Calculated properties

[LDA] ferroelectric LN, (11-20)-oriented surface, thickness t = 7.8 Å (remark: doubtful: it includes the strain energy of another functional's geometry): surface formation energy = 1.54 J m-2